| crystal | system | functional | remark | result |
|---|---|---|---|---|
| N dangling-bond site backed by two Si with H added, close to the Si$_{3}$N$_{4}$/polar-GaN interfaces | 3.3 Å into the amorphous Si3N4 from interface 1, the Ga face, (0001), of GaN against Si3N4 | r²SCAN | one site in one model; a lower structure may be missing; a form with H as a separate proton is probably lower; not checked against measurements | energy gained by binding H, relative to interstitial H 1.8 Å into a-Si$_{3}$N$_{4}$, for E$_{F}$ at the GaN valence-band edge -0.45 eV |
| reaction Co(acac)2* → Co(CH3C(O)CHC(CH2)O)(acac)* + H* on Co/Si-terminated CoSi(100) precovered with 1.9 acac per nm² | 1.56 nm² cell, acac: acetylacetonate | harmonic transition-state theory on optB88-vdW//rev-vdW-DF2 | the same calculation in rev-vdW-DF2 missed its lab check on clean surfaces' barriers; may be too fast, as any rise to the separated fragments isn't counted | log10 of the forward rate constant in s⁻¹ at 200 °C 0.8; log10 of the forward rate constant in s⁻¹ at 300 °C 2.7; log10 of the forward rate constant in s⁻¹ at 400 °C 4.0 |
| amorphous 2:3:1 indium-gallium-zinc oxide | Zn atom (bonded to 4 O; 2.16 Å from the defect) at an O vacancy (charge +2; the missing O was bonded to 2 Ga and 1 Zn; nearest metals Zn at 2.2 Å, In at 2.5 Å, Ga at 2.7 Å, Ga at 3.0 Å and Zn at 3.2 Å) | HSE06 on r²SCAN geometries | such values missed their lab check; a learned potential made the glass | C_Q(⁶⁷Zn) 25.9 MHz |
| additional C atom in a-Ti$_{47}$N$_{33}$O$_{20}$ | in one cell, at the most stable site, with nearby atoms Ti 2.07, Ti 2.21, Ti 2.26, Ti 2.27, Ti 2.31, Ti 2.62 Å away, without zero-point energy | RPBE on rescaled r²SCAN geometries | not checked against measurements; a site's energy may be too low, if the glass itself settled; a most stable site has a host atom moved to another place, and a lower one may have been missed; a learned potential made the glass | per-atom solution energy at the ground-state site, relative to diamond -0.84 eV |